Calculated properties

Formula & Symmetry & System & Theory & Remark & Result \\
\hline
Ge solute at the (21-31) twin boundary in hexagonal close-packed Ru & - & solute concentration at the boundary of 1 atom/0.93 nm² & DFT (r2SCAN) & only its sign was checked against measurements; the host has moments that may be an artifact & Rice-Wang change in the work of separation per solute atom (negative if embrittling) (solute at its most stable site on either fracture surface) -1.45 eV; change in the work of separation per area (solute at its most stable site on either fracture surface) -0.25 J/m² \\
substitutional P on the Ru site of the Σ9(221)[1-10] symmetric tilt grain boundary in CsCl-type RuAl & - & areal solute density 1.25 atoms/nm² & PBEsol + Landauer transport & the same calculation in r2SCAN missed its lab check on pure metals' clean boundaries; may not be converged & specific resistance added to the clean boundary's 0.26 fΩ m²; specific resistance 1.08 fΩ m²; mean electron reflection probability 59.8 %; Landauer conductance per area 0.5540 ×10¹⁵ S/m² \\
Ga-vacancy defect near the interface of a pseudomorphically strained Al0.25Ga0.75N epilayer on GaN(0001) & - & 1.0-Å depth in Al0.25Ga0.75N relative to interface 2, where Al0.25Ga0.75N meets the (000-1) N-face of GaN, 4 bonds to N & HISS & one site in one model; a metastable level in HSE06; the defect moves or rebonds away from this site; not converged with the cell's size; the same calculation in HSE06 missed its lab check & transition level above valence band of GaN (+3/+2) 1.33 eV \\
Ge–O rupture in Ge(GeH3)(OH)2–OGeH3 by HCl in aqueous medium (cluster model, native GeOx) & - & 1 M pre-complexed etchant, +3 explicit H2O, associative route & ωB97M-V/SMD//B3LYP-D4 & this method missed its lab check & gas-phase electronic part of the Gibbs energy barrier at 25 °C -83.0 kJ/mol; continuum solvation part of the Gibbs energy barrier at 25 °C 46.6 kJ/mol; zero-point part of the Gibbs energy barrier at 25 °C 0.6 kJ/mol; thermal enthalpy part of the Gibbs energy barrier at 25 °C 1.3 kJ/mol; entropic (-TΔS) part of the Gibbs energy barrier at 25 °C 52.0 kJ/mol \\
B-tantalum pentoxide & - & palladium incorporated on the tantalum sublattice (PdTa) & DD-RSH-CAM & - & distance from the Pd atom to its nearest neighbour, O (charge -5) 2.05 Å; displacement of the Pd atom from the lattice site (charge -5) 1.14 Å \\
layered hexagonal (held flat) AlN with Ga on 12.5% of the cation sites and La on 12.5% of the cation sites & - & stress-free, one quasi-random Al36Ga6La6N48 cell & r2SCAN+rVV10 & not checked against measurements & lattice constant a 3.398 Å; lattice constant c 4.508 Å \\
OH/H-terminated Ge(100)-(2×1) (one of each per dimer, all OH on the same side of the dimer row) & - & band of the Ge-O stretch of O bonded to Ge and Hf (mixed with the Hf-O stretch of O bonded to Ge and Hf; one mode per cell) at the reacting site after the step O-H* + HfCl4 → O-HfCl3* + HCl, 1.3 nm² surface cell & r2SCAN+rVV10 & not checked against measurements; the product may have lower forms & infrared intensity (per cell, field normal to the surface) 1.0 km/mol \\
pentatitanium trisilicide & P6_3/mcm & vacancy-mediated osmium diffusion, on the Ti sublattice, in a pair with one Ti vacancy & DFT (r2SCAN) & this method missed its lab check & activation energy of diffusion at a fixed vacancy concentration 3.25 eV \\
rearranged form of bare monoclinic ZrO2(001), after replacing 11.2 O per nm² by S & - & reaction O(surface) + 1/2 S2(g) → S(surface) + 1/2 O2(g), 1.07 nm² supercell & rev-vdW-DF2//r2SCAN+rVV10 & not checked against measurements; a rebuilt layer, which a real surface needn't reach & mean reaction energy (from zero up to this coverage) 1.95 eV \\
reaction Si(OH)F2-OSi(OH)3 + HF + H3PO4 (aq, Si-O cleavage, SiO2 cluster model) & - & 1 M pre-complexed etchant, +3 explicit H2O, associative route & ωB97M-V/SMD//B3LYP-D4 & this method missed its lab check; in ωB97M-V/SMD it lies below a neighboring minimum, so is no barrier from that side & Gibbs energy of the second transition state relative to the separated reactants (H transfer, 25 °C) 35.7 kJ/mol \\
1L-MoS2 on polar 1L-Al2Se3 (α-In2Se3 type) & - & 2×2 overlayer on a (√3×√3)R30° polar substrate strained to fit, octahedral side up, substrate P↓ (away from MoS2) & optB86b-vdW & not checked against measurements; sensitive to the choice of valence shells & interlayer binding energy 19.48 meV/Å²; interlayer spacing between the facing atomic planes 3.390 Å \\
polar Pca2₁ HfO2 containing Y on 12.5% of cation sites together with compensating O-site vacancies on 3.12% of O sites & - & biaxially strained (0%) (001) film, single Hf28Y4O62 SQS, coherent polarization reversal, O-crossing path through Pbcm (cation planes traversed) & DFT (LDA) & the same calculation in r2SCAN+rVV10 missed its lab check; real films switch at far lower fields & intrinsic coercive field from the path's steepest slope (forward) 22.5 MV/cm; intrinsic coercive field from the path's steepest slope (backward) 29.9 MV/cm \\
bare Ir(111) surface & - & band of the rock of CH3 bonded to N (mixed with the antisymmetric deformation of CH3 bonded to N; the highest in wavenumber of 4 such; 3 modes per cell) at the reacting site after the step Hf(NMe2)4 → Hf(NMe2)3* + NMe2*, 1.0 nm² surface cell & r2SCAN+rVV10 & not checked against measurements; the product may have lower forms & infrared intensity (per cell, field normal to the surface) 10 km/mol \\
the aqueous cleavage of the Si-O bond of Si(OH)2F-OH by OH⁻ & - & 3 further explicit waters, etchant at 1 mol/L, associative path & B3LYP-D4/C-PCM & this method missed its lab check & Gibbs energy rise at 25 °C (between the two points that set ωB97M-V's barrier) 64.8 kJ/mol \\
cubic SrTiO3 (Pm-3m) with La on 12.5% of the Sr sites (2.1×10²¹ cm⁻³) & - & periodic array of neutral dopants, at the undoped r2SCAN lattice, no spin-orbit coupling & DFT (r2SCAN) & not checked against measurements; forms that distort the whole host were lower & number of free electrons per dopant 1 \\
amorphous GaZnO_x (Ga/Zn = 1/2) & - & O atom (bonded to 1 Ga and 2 Zn; 1.52 Å from the defect) at interstitial H (charge +1; as a hydroxyl; nearest metals Ga at 2.2 Å, Ga at 2.4 Å, Zn at 2.5 Å, Zn at 2.7 Å and Zn at 2.9 Å) & DFT (r2SCAN) & not checked against measurements; a learned potential made the glass; without the cell's charged background, about 0.2 eV higher per unit of positive charge; with the core hole its sign may differ & initial-state O 1s binding-energy shift (relative to its element's mean in the defect-free film) -0.04 eV; initial-state O 1s binding-energy shift (relative to the same atom without the defect) 0.63 eV \\
3C-silicon carbide & F-43m & magnesium incorporated on the silicon sublattice (MgSi), 3C polytype, q = +1, S = 3/2, ~Td & DD-PBE0 on HSE06 geometries & such values missed their lab check; not corrected for spin contamination; values under 150 MHz may be the supercell's & zero-field splitting D (spin-spin part only) 0.00 MHz; size of the zero-field splitting E (spin-spin part only) 0.00 MHz \\
Si substituting for Hf near the interface of orthorhombic-phase Hf0.5Zr0.5O2(100) on amorphous SiO2 & - & 4.5 Å into orthorhombic Hf0.5Zr0.5O2 from interface 1, site bonded to 7 O & DFT (r2SCAN) & one site in one model; a metastable level in HSE06; the same calculation in HSE06 missed its lab check & transition level above valence band of orthorhombic Hf0.5Zr0.5O2 (0/-1) 4.23 eV; transition level above valence band of orthorhombic Hf0.5Zr0.5O2 (-1/-2) 4.11 eV \\
niobium carbide & Fm-3m & under (110)[1-10] shear, all other stress components relaxed & DFT (r2SCAN) & past the first instability in r2SCAN & strain normal to the plane (at 10.5% shear strain) 1.5 %; strain normal to the plane (at 14% shear strain) 2.7 %; strain normal to the plane (at 17.5% shear strain) 4.3 %; strain normal to the plane (at 21% shear strain) 6.4 %; strain normal to the plane (at 24.5% shear strain) 8.7 %; strain normal to the plane (at 28% shear strain) 11.3 % \\
diamond (carbon) & - & zirconium substitutional (ZrC), total spin moment of 1 μB in the +1 charge state and 0 μB in the 0 charge state & DFT (r2SCAN) & such values missed their lab check & relaxation energy (charge +1, from the geometry of charge 0) 0.20 eV; Huang Rhys factor (charge +1, from the geometry of charge 0) 5.6; effective phonon energy (charge +1, along the +1/0 configuration coordinate) 36 meV; relaxation energy (charge 0, from the geometry of charge +1) 0.28 eV; Huang Rhys factor (charge 0, from the geometry of charge +1) 6.9; effective phonon energy (charge 0, along the +1/0 configuration coordinate) 40 meV \\
zinc blende AlN doped with 8.33% Sb on the cation sites & - & zero stress, one Al44Sb4N48 special quasirandom structure (SQS) & DFT (PBEsol) & the same calculation in HSE06 missed its lab check & theoretical band gap (counting any defect levels) 0.52 eV \\
pristine Co(0001) & - & Cl atom (in AlCl2; bonded to Al, and to 3 Co of the surface) of the adsorbed product of the step AlCl3 → AlCl2* + Cl*, coverage = 1.19/nm2 & r2SCAN ΔSCF on r2SCAN+rVV10 geometries & its lab check passed, but had no case like this; the product may have lower forms & core-level Cl 2p3/2 binding energy (from the Fermi level, calibrated to one measured line) 199.10 eV \\
S replacing O near the interface of amorphous HfO2 on a single MoS2 layer & - & layer: amorphous HfO2, distance from interface 2: 0.9 Å, bonded atoms: 3 Hf & HSE06+D3(BJ) & one site in one model; a nearby site is lower; a lower state of another sort isn't counted; includes a wider rearrangement of the stack; this method missed its lab check; includes rebonding & mass-weighted displacement ΔQ between the charge states (+2/0) 20.0 amu^½ Å \\
amorphous 3:1:2 indium-gallium-zinc oxide & - & In atom (bonded to 6 O; 3.84 Å from the defect) at an O vacancy with one H 2.8 Å away (charge -1; as H on metal; the missing O was bonded to 2 In, 1 Ga and 1 Zn; the metals nearest to the vacant site are In at 1.5 Å, In at 2.1 Å, Zn at 2.2 Å, Ga at 2.2 Å and Ga at 3.4 Å) & HSE06 on r2SCAN geometries & such values missed their lab check, which had only other elements; a learned potential made the glass; metals trap two of the electrons, and in HSE06 such forms are almost never as stable as charge +1 & quadrupole coupling C_Q of ¹¹⁵In 210 MHz \\
pristine Cu(111) & - & C atom (bonded to 3 H and O; one of 4 alike) of intact adsorbed Sn(OMe)4, coverage = 1.14/nm2 & PBEsol ΔSCF on r2SCAN+rVV10 geometries & not checked against measurements; partly dissociated, with a bond stretched by over 18%; the hole is probably overscreened in this small cell; a charge-transfer final state, so the main line may lie higher & core-level C 1s binding-energy shift (relative to C bonded to 3 H and O in gaseous Sn(OMe)4, after adding the adsorbate-free surface's work function) -0.89 eV \\
bare Al(111) surface & - & reaction SiH4 → SiH3* + H* (dissociative adsorption), 1.10 nm² supercell & transition-state theory on r2SCAN+rVV10 & this method missed its lab check on barriers; a barrierless path may exist; a higher saddle may lie on the way & log10 of the rate of crossing the barrier in s⁻¹ (from the gas at 1 Torr, per free site, 100 °C) -3.3; log10 of the rate of crossing the barrier in s⁻¹ (from the gas at 1 Torr, per free site, 200 °C) -1.9; log10 of the rate of crossing the barrier in s⁻¹ (from the gas at 1 Torr, per free site, 300 °C) -1.0; log10 of the rate of crossing the barrier in s⁻¹ (from the gas at 1 Torr, per free site, 400 °C) -0.3; log10 of the rate constant of crossing the barrier in s⁻¹ (from the adsorbed state, 100 °C) 2.7; log10 of the rate constant of crossing the barrier in s⁻¹ (from the adsorbed state, 200 °C) 4.5 \\
amorphous Ga-Zn oxide (Ga:Zn = 1:1) & - & 90 O atoms, defect-free, quenched sample 8 & HSE06 on r2SCAN geometries & such values missed their lab check; a learned potential made the glass & mean size of the quadrupole coupling C_Q of ¹⁷O (over all) 4.35 MHz; mean size of the quadrupole coupling C_Q of ¹⁷O (over the 53 bonded to 3 metals) 5.17 MHz; mean size of the quadrupole coupling C_Q of ¹⁷O (over the 35 bonded to 4 metals) 3.03 MHz \\
reaction Ti(N(CH3)2)Cp(NH)* + H* → TiCp(NH)* + HN(CH3)2* on N/Ti-terminated TiN(100) & - & - & r2SCAN+rVV10//rev-vdW-DF2 & the same calculation in rev-vdW-DF2 missed its lab check; the saddle is only one stage's, and another may be higher; DFT didn't follow the whole path & activation barrier from the separately adsorbed reactants 1.73 eV \\
(2×1)-reconstructed Si(001) slab with the remaining surface sites capped by H atoms & - & reaction GeCl3* + H* → GeCl2* + HCl(g) (elimination from an adsorbed fragment; the group's Cl leaves with the other site's H) at the two atoms of one dimer (Si-GeCl3 and Si-H), cell area 2.36 nm² & HSE06-D3(BJ)//r2SCAN+rVV10 with a CCSD(T) cluster correction & not checked against measurements; the path's product lies well above the lowest & reaction energy (to the separated products) 3.25 eV; reaction energy (to the adsorbed products, before desorption) 3.00 eV; desorption energy of the gaseous product 0.25 eV \\
gas-phase dissociative electron attachment e⁻ + Ru(CO)4(NCMe) → Ru(CO)3(NCMe)⁻ (rearranged) + CO & - & NCMe: acetonitrile & r2SCAN-D4//ωB97X-D3(BJ) & not checked against measurements & thermochemical threshold energy at 0 K -0.01 eV \\
MnCl2 (10-14) & - & reaction Mn(dmpe)* + 2 Cl* → Mn vacancy + MnCl2(dmpe)(g) (dmpe = 1,2-bis(dimethylphosphino)ethane) at a top Mn atom (originally bonded to 5 Cl), 1.58 nm² supercell & RPBE//r2SCAN+rVV10 & not checked against measurements & desorption energy of the etch product 0.45 eV \\
polar orthorhombic (Pca21) ZrO2 with Al on 6.25% of the cation sites, Si on 3.12% of the cation sites and compensating vacancies on 1.56% of the O sites & - & stress-free, one quasi-random Zr29Al2SiO63 cell, uniform polarization reversal with oxygen crossing the cation planes, through Pbcm & DFT (LDA) & not checked against measurements; the polar phase is strongly distorted & switching barrier 141.8 meV per formula unit; energy of the reversed state relative to the start, with the dopants left in place 22.5 meV per formula unit; spontaneous polarization (half the charge switched along c) 82.2 μC/cm² \\